Simulation summary

With DFT-r2SCAN, we obtain for scandium-site titanium (Ti_{Sc}) in MgScCrS₄ (Imma) (1 out of 4) a substitution energy of 1.60 eV.

Calculations on oxygen-site nitrogen (N_{O}) in CaZrTeO₆ (P312) (1 out of 18) with r2SCAN+D3(BJ)-ATM yield a substitution energy of 4.98 eV.

With PET-OMAD-S (machine-learned potential), we obtain for scandium-site tantalum (Ta_{Sc}) in Sc₂Pd₈Te (P4/mmm) (1 out of 6) a substitution energy of 1.11 eV.

Calculations on Bi substituting for Te in Pt2Se3Te (P2/m) (1 in 4) with optB86b-vdW (remark: doubtful: it includes the strain energy of another functional's geometry) yield a substitution energy of 0.17 eV.

Calculations on thallium-site tin (Sn_{Tl}) in KTlSe₃ (Cmc2₁) (1 out of 8) with r2SCAN+SOC (remark: doubtful: it includes the strain energy of another functional's geometry) yield a substitution energy of 0.69 eV.

With DFT-HSE06, we obtain for tellurium-site selenium (Se_{Te}) (3-fold site) in Sn₂Te₃ (R3̄m) (1 out of 21) (remark: doubtful: it includes the strain energy of another functional's geometry) a substitution energy of -0.19 eV.

Calculations on tellurium-site iodine (I_{Te}) (site 1 of 2) in Zn₄S₂SeTe (P3m1) (1 out of 8) with DFT (LDA) (remark: doubtful: it includes the strain energy of another functional's geometry) yield a substitution energy of 0.62 eV.

Calculations on Ge substituting for Se in 2H-NbSe2 (P63/mmc) (1 in 16) with MACE-MPA-0 (machine-learned potential) (remark: doubtful: it includes the strain energy of another functional's geometry) yield a substitution energy of 2.93 eV.